Task: estimate the rev-vdW-DF2 on r2SCAN+rVV10 geometries result for Ca single atom + V_S(top) in free-standing 1T-SnS2 monolayer (remark: the same calculation in r2SCAN+rVV10 missed its lab check; a lower state that displaces an atom of the sheet isn't counted).
Answer: Eb at the lowest-energy site, relative to the free atom (positive = bound) 4.53 eV and lowest-energy-site energy with respect to an adatom on the pristine monolayer -0.63 eV

Task: estimate the PBEsol on rescaled r2SCAN geometries result for the Ga-O pair (Ga on Si's site and O off-centre on a vacant Ni site) in NiSi (Pnma) (MnP type structure, 96-site supercell, 3.63 Å apart, on lattice sites 4.09 Å apart, sharing no host neighbours, O beside 3 Si) (remark: not checked against measurements; may include binding to the vacancy beside O).
Answer: Eb (positive if bound) -0.005 eV